{"compound": "hydrogenated amorphous silicon carbon nitride (SiCN:H) with 39 at.% H (model composition Si36N22C28H54)", "system": "one H2 molecule", "method": "transition-state theory on r²SCAN+rVV10", "remark": "not checked against measurements; the glass is a bond-switching model; uncertain by an order of magnitude or more; a real film may be far more permeable; in some cells what the saddle joins is unconfirmed, or the top is approximate, as no saddle converged", "log10 P (P in mol m⁻¹ s⁻¹ Pa⁻¹, dilute gas, 25 °C, median of 5 cells)": -16.1, "log10 P (P in mol m⁻¹ s⁻¹ Pa⁻¹, dilute gas, 200 °C, median of 5 cells)": -14.8, "log10 P (P in mol m⁻¹ s⁻¹ Pa⁻¹, dilute gas, 400 °C, median of 5 cells)": -14.1}
{"compound": "titanium silicon carbide (Ti3SiC2)", "space_group": "No. 194", "method": "DFT-r2SCAN", "average Bader atomic charge, Ti [e]": 1.62, "average Bader atomic charge, Si [e]": -1.04, "average Bader atomic charge, C [e]": -1.92}
{"compound": "splitting of adsorbed Ta(NH2)Cl4 into adsorbed Ta(NH)Cl4 and one hydrogen adatom on the nitrogen-terminated (10-11) plane of epsilon-phase TaN", "method": "harmonic transition-state theory on RPBE//rev-vdW-DF2", "remark": "a bond is so stretched that an adsorbate may be little more than its pieces; a lower path, on which other bonds change too, may exist; the barrier may be far too high, as the path may not begin at the reactant's lowest pose", "log₁₀ of the forward rate constant kf (s⁻¹) at 200 °C": 1.2, "log₁₀ of the forward rate constant kf (s⁻¹) at 300 °C": 3.4, "log₁₀ of the forward rate constant kf (s⁻¹) at 400 °C": 4.9, "log10 kb (s⁻¹ per site, unit coverages) at 300 °C": -8.7}
{"compound": "gas-phase dissociative electron attachment e⁻ + SiCpH → SiH⁻ + Cp", "method": "r²SCAN-D4//ωB97X-D3(BJ)", "remark": "not checked against measurements", "thermodynamic threshold (T = 0 K) [eV]": 1.55}
{"compound": "gas-phase reaction ZnMeEt → ZnHMe + C2H4", "method": "ωB97M(2)//PBE0-D3(BJ)", "remark": "not checked against measurements", "heat of reaction at 298 K (ΔH, negative if exothermic) [kJ/mol]": 104.4}
{"compound": "clean molybdenum (110) surface", "system": "reaction NMe2* → NMe* + CH3* (ligand's decomposition on a metal; following HNMe2 → NMe2* + H), 1.12 nm² simulation cell", "method": "r²SCAN+rVV10", "ZPE correction to the barrier [eV]": -0.11, "ZPE contribution to the reaction energy ΔE [eV]": -0.12}
{"compound": "amorphous SiO2 with 4.1 Si-CH3 per nm²", "system": "Hf atom (bonded to 4 Br, and to 2 O of the surface) of intact adsorbed HfBr4, coverage 0.69 per nm²", "method": "r²SCAN+rVV10", "remark": "one small patch, and a learned potential made the glass", "distance from Hf to its nearest bonded Br neighbour [angstrom]": 2.47, "longest Hf-Br bond distance [angstrom]": 2.56, "minimum Hf–O bond distance to the substrate [angstrom]": 2.35, "distance from Hf to the farthest surface O atom bonded to it [angstrom]": 2.41, "height z (z = 0 at the top heavy atom of the adsorbate-free surface) [angstrom]": 0.5}
{"compound": "(0001) plane of graphite", "system": "one impact of a neutral 56 eV Ar atom, incident along the normal, aimed at a point 0.1 Å from the highest C atom, on a line that passes 0.10 Å from C at the top and 1.36 Å from C at the top, slab at 0 K, depths below the host's highest atom, negative above it", "method": "r²SCAN molecular dynamics", "remark": "the total energy wasn't well conserved; one trajectory, not a mean", "E_kin of the projectile at 0.8 fs [eV]": 56.03, "E_kin of the projectile at 4.7 fs [eV]": 55.79, "E_kin of the projectile at 8.7 fs [eV]": 53.64, "E_kin of the projectile at 12.9 fs [eV]": 43.96, "E_kin of the projectile at 16.7 fs [eV]": 24.30, "E_kin of the projectile at 18.7 fs [eV]": 13.70}
{"compound": "α-PbO2-type TiO2 supercell (8 formula units) containing 2 Te on the Ti sublattice", "system": "one quasi-random cell, stress-free, space group Pc", "method": "HSE06 on r²SCAN+rVV10 geometries", "remark": "not checked against measurements; the α-PbO2-type cell's phonons weren't tested", "calculated E_gap [eV]": 2.8}
{"compound": "monoclinic (P21/c) Hf0.5Zr0.5O2 with Al on 12.5% of the cation sites, Si on 6.25% of the cation sites and compensating vacancies on 3.12% of the O sites", "system": "stress-free, one quasi-random Hf13Zr13Al4Si2O62 cell", "method": "r²SCAN+rVV10", "average effective coordination number of Si": 4.0, "mean interatomic distance from Si to its bonded neighbors [angstrom]": 1.648, "average effective coordination number of O": 2.8, "mean interatomic distance from O to its bonded neighbors [angstrom]": 2.019}
{"compound": "amorphous In-Ga mixed oxide with a molar In-to-Ga ratio of 1:1", "system": "O atom (bonded to 2 In and 1 Ga; 3.49 Å from the defect) at interstitial H (charge -1; as a hydroxyl; nearest metals Ga at 2.4 Å, Ga at 2.4 Å, Ga at 2.6 Å, In at 2.9 Å and In at 3.1 Å)", "method": "DFT-r2SCAN", "remark": "not checked against measurements; a learned potential made the glass; it may ionize in a larger cell; metals trap two of the electrons, and in HSE06 such forms are almost never as stable as charge +1; includes a lasting rearrangement of the glass; without the cell's charged background, about 0.2 eV higher per unit of positive charge; with the core hole its sign may differ", "O 1s binding energy shift without final-state effects, relative to the O average in the defect-free film [eV]": 0.47, "change in the atom's initial-state O 1s binding energy on introducing the defect [eV]": 0.21}
{"compound": "amorphous In-Ga mixed oxide with a molar In-to-Ga ratio of 1:5", "system": "In atom (neighbours O at 2.09, 2.12, 2.17 and 2.44 Å; nearest metal Ga at 2.96 Å; 4.09 Å from the defect) with the most spin in its sphere at an O vacancy holding one H (charge 0; as H on metal; the missing O was bonded to 3 Ga; nearest metals Ga at 1.8 Å, Ga at 1.9 Å, Ga at 2.2 Å, Ga at 3.3 Å and In at 3.9 Å)", "method": "LAK on r²SCAN geometries", "remark": "a learned potential made the glass; the structure isn't a minimum in HSE06; this form is never the stable one in HSE06", "s-projected atomic spin population (PAW sphere) [electrons]": 0.177, "p-projected spin density integrated over the atomic PAW sphere [electrons]": 0.089, "atomic d spin population ρd within the PAW radius [electrons]": 0.004}
{"compound": "PH2⁻ formation by electron attachment to gas-phase PH2F with loss of a neutral fluorine atom", "method": "CCSD(T)//ωB97X-D3(BJ)", "remark": "not checked against measurements", "thermodynamic threshold (T = 0 K) [eV]": 3.49}
{"compound": "the aqueous conversion of [In(C8H5O4)(OH)(H2O)4]⁺ (octahedral, singlet, ligand bound by 1 carboxyl O, protonated at carboxyl O) to [In(C8H4O4)(H2O)5]⁺ (capped trigonal prismatic, singlet, ligand bound by 2 carboxyl O)", "system": "balanced by liquid water; ligand, in any protonation state: phthalate", "method": "ωB97M-V/SMD//B3LYP-D4 with 12 explicit outer waters and a learned potential's vibrations", "remark": "not checked against measurements; unsure by about 10 kJ/mol", "standard Gibbs energy difference (products − reactants) at 25 °C [kJ/mol]": 37.0}
{"compound": "RhAl (CsCl prototype), Σ3 (112)[1-10] symmetric tilt grain boundary, S on Rh site", "system": "one impurity atom per 0.87 nm²", "method": "DFT-PBEsol", "remark": "not checked against measurements", "solute binding energy at the most stable site relative to a substitutional site in bulk RhAl, negative if bound [eV]": -1.43}
{"compound": "(2×1)-reconstructed Ge(100) surface with each dimer atom capped by a single H", "system": "band of the Ge-H stretch of GeH bonded to three Ge (one mode per cell) at the reacting site before the step Ge-H* + SiMe3(NMe2) → Ge-SiMe3* + HNMe2, slab model with a cell area of 1.3 nm²", "method": "rev-vdW-DF2", "band position (harmonic approximation) [cm⁻¹]": 1965}